Computed values

According to PBE, HfSi3O8 (C2) has a Hf-site bond length averaged over the 4 nearest neighbours of 1.939 angstrom.

At the SevenNet-l3i5 (machine-learned potential) level, AuCdSn2 (P-6m2) (+1.2% uniaxial strain along [11-20]) shows a mean atomic volume of 25.7 Å3/atom.